Computed values

amorphous InGaZnO4, O atom (bonded to 1 In, 1 Ga and 2 Zn; 2.60 Å from the defect) at interstitial H (charge +1; as a hydroxyl; nearest metals Zn at 2.5 Å, Ga at 2.5 Å, In at 2.6 Å, Zn at 2.6 Å and In at 2.9 Å); r²SCAN (remark: not checked against measurements; a learned potential made the glass; includes a lasting rearrangement of the glass; without the cell's charged background, about 0.2 eV higher per unit of positive charge; with the core hole its sign may differ); O 1s BE shift (initial state only) vs. mean O BE of the defect-free film 0.61 eV; initial-state contribution to the O 1s binding energy shift, referenced to the same atom with no defect present 0.01 eV